Calculated properties

According to PBE, Ti2TaVO8 (space group P1, #1) has a mean bond length at the Ta site for 6-fold coordination of 1.998 Å.

At the PET-OMAD-S (machine-learned potential) level, TaNbN2 (space group P-6m2, #187) shows a C44 of 202.0 GPa.